Computed values

DFT-HSE06 run on wurtzite AlN [P63mc], Ir on Al's site, charge -1, spin 3/2, about C3v symmetry, nucleus: Al with 4 N at 1.85 to 1.90 Å, 3.2 Å from the atom with the most spin, mean of 3 alike finished: quadrupole coupling eQVzz/h of ²⁷Al = -2.91 MHz, field-gradient asymmetry η = 0.42, net spin on the atom (in its Voronoi cell) = 0.011 electrons, net s spin on the atom (in its PAW sphere) = 0.001 electrons, net p spin on the atom (in its PAW sphere) = 0.001 electrons, net d spin on the atom (in its PAW sphere) = 0.003 electrons
DD-PBE0 on HSE06 geometries run on theta-Al₂O₃, N_O-Vac_O, charge 0, spin 1/2, on the O site with 3 Al at a mean 1.83 Å and the O site with 4 Al at a mean 1.93 Å, about Cs symmetry, nucleus: Al with 3 O at 1.75 to 1.78 Å, with the most spin (remark: this charge is never the stable one) finished: quadrupole coupling eQVzz/h of ²⁷Al = 6.91 MHz, net spin on the atom (in its Voronoi cell) = 0.483 electrons